First-principles data

the aqueous cleavage of the In-O bond of InF2(H2O)-OIn(OH)2(H2O) (a cluster model of In2O3) by H2O2 (keeping its O-O bond), 3 further explicit waters, etchant at 1 mol/L, a path on which the metal first binds the new group
functional: LC-ωPBE-D3(BJ)/SMD//B3LYP-D4
remark: this method missed its lab check; a structure keeps a stray imaginary mode; includes the metal's uptake of water; the metal may hold too few waters; forms with a further bridge, which can be much lower, were left out
Gibbs energy of the third transition state relative to the separated reactants (In-O breaks, 25 °C): -14.4 kJ/mol

aqueous cleavage of the Si-Ge bond of Si(OH)-Ge at a corner of a ten-atom cage cut from silicon and capped with H, as on a (111) face, with Si elsewhere (a cluster model of SiGe) by HF, associative pathway, 3 additional explicit waters, etchant concentration 1 mol/L
functional: r²SCAN-D4/SMD//B3LYP-D4
remark: this method missed its lab check; in ωB97M-V/SMD it lies below a neighboring minimum, so is no barrier from that side
Gibbs energy of the third transition state relative to the separated reactants (H transfer, 25 °C): 47.2 kJ/mol

the aqueous cleavage of the Si-O bond of SiF3-OSi(OSiH3)3 (a cluster model of SiO2) by water (helped by H3PO4), 3 further explicit waters, etchant at 1 mol/L, associative path
functional: LC-ωPBE-D3(BJ)/SMD//B3LYP-D4
remark: this method missed its lab check; in ωB97M-V/SMD it lies below a neighboring minimum, so is no barrier from that side
Gibbs energy of the third transition state relative to the separated reactants (2 H transfers, 25 °C): 17.6 kJ/mol

aqueous Si-O scission with the H$_{3}$PO$_{4}$/H$_{3}$O⁺ pair as the etchant (SiF$_{3}$-OSiH$_{3}$ cluster for SiO$_{2}$), extra explicit H2O: 3, etchant: 1 mol/L, preassociated, mechanism: associative
functional: PBE0-D3(BJ)/SMD//B3LYP-D4
remark: this method missed its lab check; no saddle was found, so a constrained structure stands in for it
Gibbs energy of the third transition state relative to the separated reactants (Si-O breaks, 25 °C): 57.8 kJ/mol

the aqueous cleavage of the Si-As bond of SiH2(OH)-AsH2 (a cluster model of arsenic-doped silicon) by acid hydrolysis with H3O⁺, 3 further explicit waters, etchant at 1 mol/L, associative path
functional: PBE0-D3(BJ)/SMD//B3LYP-D4
remark: this method missed its lab check; the vibrations don't confirm a saddle; probably too high, as the hydronium must stay beside the bond
Gibbs energy of the third transition state relative to the separated reactants (Si-As breaks and H transfer, 25 °C): 53.0 kJ/mol

aqueous etch step in which H$_{3}$PO$_{4}$ plus H$_{3}$O⁺ breaks the Si-O bond of Si(OH)$_{2}$F-OH, extra explicit H2O: 3, etchant: 1 mol/L, preassociated, mechanism: associative
functional: r²SCAN-D4/SMD//B3LYP-D4
remark: this method missed its lab check
Gibbs energy of the third transition state relative to the separated reactants (Si-O breaks, 25 °C): 44.9 kJ/mol
Gibbs energy of the product complex relative to the separated reactants (25 °C): 17.6 kJ/mol

reaction of H$_{3}$O⁺(aq) with the low-k SiOCH model cluster Si(OH)$_{3}$-CH$_{3}$ that hydrolyzes the Si–C bond, 1 further explicit water, etchant at 1 mol/L, dissociative path
functional: ωB97M-V/C-PCM//B3LYP-D4
remark: this method missed its lab check; no saddle was found, so a constrained structure stands in for it; with so few waters the separated reactants lie too high, so the etchant seems too reactive
Gibbs energy of the third transition state relative to the separated reactants (Si-O forms and H transfer, 25 °C): 140.2 kJ/mol

Si-O bond-breaking step in wet etching of SiO$_{2}$ (modeled by the Si(OH)$_{2}$F-OSiH$_{3}$ cluster) by liquid water, 1 extra explicit H2O, pure water, associative mechanism
functional: ωB97M-V/C-PCM//B3LYP-D4
remark: this method missed its lab check; in ωB97M-V/SMD it lies below a neighboring minimum, so is no barrier from that side
Gibbs energy of the third transition state relative to the separated reactants (Si-O breaks, 25 °C): 52.8 kJ/mol

H$_{3}$PO$_{4}$-promoted Si–O bond cleavage by water in the gallium silicate cluster SiF$_{3}$-OGa(OH)$_{2}$(H$_{2}$O) in aqueous solution, associative pathway, 3 additional explicit waters, etchant concentration 1 mol/L
functional: ωB97M-V/SMD//B3LYP-D4
remark: this method missed its lab check; the vibrations don't confirm a saddle; includes the metal's uptake of water; the metal may hold too few waters; forms with a further bridge, which can be much lower, were left out
Gibbs energy of the third transition state relative to the separated reactants (Si-O breaks and H transfer, 25 °C): 9.8 kJ/mol

acidic Si–O hydrolysis (cluster: Si(OH)$_{3}$-OSi(OH)$_{2}$F, model for: SiO$_{2}$, etchant: aq. H$_{3}$O⁺), associative pathway, 3 additional explicit waters, etchant concentration 1 mol/L
functional: r²SCAN-D4/SMD//B3LYP-D4
remark: this method missed its lab check; a structure keeps a stray imaginary mode; probably too high, as the hydronium must stay beside the bond
Gibbs energy of the third transition state relative to the separated reactants (Si-O breaks and H transfer, 25 °C): 81.6 kJ/mol

reaction of Zr(OH)$_{3}$-NHZr(OH)$_{3}$ (a model cluster for the oxidized zirconium nitride surface) with H$_{2}$O$_{2}$ in water that breaks the Zr–N bond without O–O cleavage, with 3 extra explicit water molecules and 1 M etchant, route where the new group first attaches to the metal
functional: ωB97M-V/SMD//B3LYP-D4
remark: this method missed its lab check; in ωB97M-V/SMD it lies below a neighboring minimum, so is no barrier from that side; includes the metal's uptake of water; the metal may hold too few waters; forms with a further bridge, which can be much lower, were left out
Gibbs energy of the third transition state relative to the separated reactants (H transfer, 25 °C): -160.6 kJ/mol

oxidation of the Ga–Sb bond in the GaSb cluster model Ga(OH)$_{2}$(H$_{2}$O)-SbH$_{2}$ by Br$_{2}$ in aqueous solution, explicit solvation by 3 extra waters, 1 molar etchant, oxidation in more than one elementary step
functional: r²SCAN-D4/SMD//B3LYP-D4
remark: this method missed its lab check; in ωB97M-V/SMD it lies below a neighboring minimum, so is no barrier from that side; includes the metal's uptake of water; the metal may hold too few waters
Gibbs energy of the third transition state relative to the separated reactants (Ga-Sb breaks, 25 °C): -209.7 kJ/mol

the aqueous cleavage of the Ga-As bond of Ga(OH)2(H2O)-AsH2 (a cluster model of GaAs) by HF, 2 further explicit waters, etchant at 1 mol/L, a path on which the metal first binds the new group
functional: LC-ωPBE-D3(BJ)/SMD//B3LYP-D4
remark: this method missed its lab check; in ωB97M-V/SMD it lies below a neighboring minimum, so is no barrier from that side; includes the metal's uptake of water; the metal may hold too few waters
Gibbs energy of the third transition state relative to the separated reactants (Ga-As breaks, 25 °C): -3.1 kJ/mol

aqueous Si-O scission with HF as the etching species (SiF$_{3}$-OSiH$_{3}$ cluster for SiO$_{2}$), associative pathway, 6 additional explicit waters, etchant concentration 1 mol/L
functional: LC-ωPBE-D3(BJ)/SMD//B3LYP-D4
remark: this method missed its lab check; in ωB97M-V/SMD it lies below a neighboring minimum, so is no barrier from that side
Gibbs energy of the third transition state relative to the separated reactants (H transfer, 25 °C): -7.8 kJ/mol

the aqueous cleavage of the In-As bond of In(OH)2(H2O)-AsH2 (a cluster model of InAs) by HBr, 3 further explicit waters, etchant at 1 mol/L, its parts already together, a path on which the metal first binds the new group
functional: LC-ωPBE-D3(BJ)/SMD//B3LYP-D4
remark: this method missed its lab check; in ωB97M-V/SMD it lies below a neighboring minimum, so is no barrier from that side; includes the metal's uptake of water; the metal may hold too few waters
Gibbs energy of the third transition state relative to the separated reactants (In-As breaks, 25 °C): -28.7 kJ/mol

aqueous cleavage of the Si-H bond of SiH$_{3}$-H by OH⁻ with N(CH$_{3}$)$_{4}$⁺, extra explicit H2O: 3, etchant: 1 mol/L, preassociated, mechanism: associative
functional: r²SCAN-D4/SMD//B3LYP-D4
remark: this method missed its lab check; in ωB97M-V/SMD it lies below a neighboring minimum, so is no barrier from that side
Gibbs energy of the third transition state relative to the separated reactants (H transfer, 25 °C): 20.6 kJ/mol